Calculations on scandium hafnium tantalum nitride (Sc₃Hf₂TaN₆) (C2/m) with r2SCAN yield an interband contribution to ε_2 at 0.5 eV of 79, an interband contribution to ε_2 at 0.75 eV of 36, an interband contribution to ε_2 at 1 eV of 26, an interband contribution to ε_2 at 1.25 eV of 10, an interband contribution to ε_2 at 1.5 eV of 5.3 and an interband contribution to ε_2 at 2 eV of 1.9.